1. Bi4MnTe7 (space group C2/m): r2SCAN+rVV10 average Bader volume of Bi 27.5 Å3, average Bader volume of Mn 14.6 Å3, average Bader volume of Te 39.7 Å3
2. Sc8P4S3 (space group C2/m): DFT-r2SCAN average Bader volume of Sc 12.7 Å3, average Bader volume of P 27.4 Å3, average Bader volume of S 25.5 Å3
3. Al₂Rh₂Mg (space group P4/mbm, no. 127): DFT-r2SCAN average Bader volume of Mg 6.2 Å3, average Bader volume of Rh 27.2 Å3, average Bader volume of Al 7.0 Å3
4. Tm3Mg2Al2 (space group Cmmm): DFT-r2SCAN average Bader volume of Tm 22.8 Å3, average Bader volume of Mg 22.5 Å3, average Bader volume of Al 26.7 Å3